DFT results

crystal  space group  system  theory  result
KLaTiO4  P4/nmm  -  r2SCAN meta-GGA  formation energy -3.27 eV atom⁻¹
RuBaP  No. 129  (001) face  the study of adsorption in the RPA (on RPBE's orbitals and structures)  RPA energy of atop CO relative to its most stable non-atop site 0.48 eV